First-principles data

## α-Ga2O3 (R-3c) doped with Ta on 1.56% of the Ga sites (6.5×10²⁰ cm⁻³), periodic array of neutral dopants, at the undoped r2SCAN lattice, site symmetry 1
r²SCAN results
remark: not checked against measurements; another form is close in energy, and other methods may prefer it
average distance from Ta to its nearest neighbors: 2.044 Å
smallest interatomic separation between Ta and its nearest neighbors (NN): 1.920 Å
d_max(Ta–NN): 2.116 Å
off-centre displacement of tantalum: 0.05 Å
magnetic moment per impurity atom: 1.01 μ_B
⟨dNN⟩ of the replaced atom in the pure host: 1.999 Å

## Zn2SnO4 (P4122) with Ta/(Ta+Sn) = 6.25% (7.7×10²⁰ cm⁻³), periodic array of neutral dopants, at the undoped r2SCAN lattice, site symmetry 2
r²SCAN results
remark: not checked against measurements
average distance from Ta to its nearest neighbors: 2.010 Å
smallest interatomic separation between Ta and its nearest neighbors (NN): 1.918 Å
d_max(Ta–NN): 2.111 Å
off-centre displacement of tantalum: 0.08 Å
⟨dNN⟩ of the replaced atom in the pure host: 2.076 Å